Simulation summary

## gaseous GeMe2(OH)2⁺, doublet, cation of: dihydroxydimethylgermane
ωB97X-D3(BJ) results
O-Ge-O bond angle: 110 deg